First-principles data

We ran rev-vdW-DF2 on Mg_Si in the surface plane of C54-TiSi2(111) (Si termination) (axes a < b < c, Mg relaxes off the site) (remark: the clean surface is partly reconstructed) and found that its height of the magnesium atom over the uppermost atoms of the pristine surface is 0.60 Å, its deviation of the magnesium atom from the regular lattice position is 0.84 Å, its Mg–Si nearest-neighbour distance is 2.82 Å, its Mg–Ti nearest-neighbour distance is 2.85 Å, its AIM atomic charge q_Mg is 0.97 e and its max. host atom displacement is 0.25 Å. When a single Mg-for-Nb substitution in the uppermost atomic plane of Nb(110) is calculated with rev-vdW-DF2, the height of the magnesium atom over the uppermost atoms of the pristine surface is 0.41 Å, the deviation of the magnesium atom from the regular lattice position is 0.41 Å, the Mg–Nb nearest-neighbour distance is 3.02 Å, the AIM atomic charge q_Mg is 1.13 e and the max. host atom displacement is 0.16 Å. We ran rev-vdW-DF2 on a substitutional Mg impurity at a lattice site 4.4 Å beneath the (110) surface of Mo and found that its height of the magnesium atom over the uppermost atoms of the pristine surface is -4.38 Å, its deviation of the magnesium atom from the regular lattice position is 0.01 Å, its Mg–Mo nearest-neighbour distance is 2.77 Å, its AIM atomic charge q_Mg is 1.47 e and its max. host atom displacement is 0.05 Å. We ran rev-vdW-DF2 on Mg in place of one Si atom 4.2 Å below the Si-terminated MnP-type RhSi(011) surface (axes b < a < c) and found that its height of the magnesium atom over the uppermost atoms of the pristine surface is -4.24 Å, its deviation of the magnesium atom from the regular lattice position is 0.09 Å, its Mg–Rh nearest-neighbour distance is 2.51 Å, its Mg–Si nearest-neighbour distance is 2.71 Å, its AIM atomic charge q_Mg is 1.47 e and its max. host atom displacement is 0.18 Å. We ran rev-vdW-DF2 on Mg substituting for one Co atom at a depth of 2.1 Å in Al/Co-terminated CoAl(110) and found that its height of the magnesium atom over the uppermost atoms of the pristine surface is -1.86 Å, its deviation of the magnesium atom from the regular lattice position is 0.28 Å, its Mg–Al nearest-neighbour distance is 2.58 Å, its Mg–Co nearest-neighbour distance is 2.59 Å, its AIM atomic charge q_Mg is 1.46 e and its max. host atom displacement is 0.39 Å. We ran rev-vdW-DF2 on the Si-terminated CoSi2(111) slab with Mg substituted at one Si site 6.1 Å below the surface and found that its height of the magnesium atom over the uppermost atoms of the pristine surface is -6.06 Å, its deviation of the magnesium atom from the regular lattice position is 0.03 Å, its Mg–Co nearest-neighbour distance is 2.42 Å, its Mg–Si nearest-neighbour distance is 2.71 Å, its AIM atomic charge q_Mg is 1.48 e and its max. host atom displacement is 0.16 Å. When Mg in place of one Al atom 4.0 Å below the Al-terminated Al3Ti(110) surface is calculated with rev-vdW-DF2, the height of the magnesium atom over the uppermost atoms of the pristine surface is -3.94 Å, the deviation of the magnesium atom from the regular lattice position is 0.03 Å, the Mg–Ti nearest-neighbour distance is 2.78 Å, the Mg–Al nearest-neighbour distance is 2.86 Å, the AIM atomic charge q_Mg is 1.36 e and the max. host atom displacement is 0.14 Å. When Mg substituting for one Ir atom in the outermost plane of stepped Ir(211) is calculated with rev-vdW-DF2, the height of the magnesium atom over the uppermost atoms of the pristine surface is 0.31 Å, the deviation of the magnesium atom from the regular lattice position is 0.32 Å, the Mg–Ir nearest-neighbour distance is 2.83 Å, the AIM atomic charge q_Mg is 1.43 e and the max. host atom displacement is 0.09 Å. When Mg substituting for one Ir atom at a depth of 0.3 Å in Al/Ir-terminated IrAl(110) is calculated with rev-vdW-DF2, the height of the magnesium atom over the uppermost atoms of the pristine surface is 0.44 Å, the deviation of the magnesium atom from the regular lattice position is 0.69 Å, the Mg–Ir nearest-neighbour distance is 2.81 Å, the Mg–Al nearest-neighbour distance is 2.86 Å, the AIM atomic charge q_Mg is 1.39 e and the max. host atom displacement is 0.28 Å. When the Si-terminated PtSi(011) slab with Mg substituted at one Si site 5.1 Å below the surface (axes b < a < c) is calculated with rev-vdW-DF2, the height of the magnesium atom over the uppermost atoms of the pristine surface is -5.12 Å, the deviation of the magnesium atom from the regular lattice position is 0.14 Å, the Mg–Pt nearest-neighbour distance is 2.55 Å, the Mg–Si nearest-neighbour distance is 2.88 Å, the AIM atomic charge q_Mg is 1.51 e and the max. host atom displacement is 0.21 Å.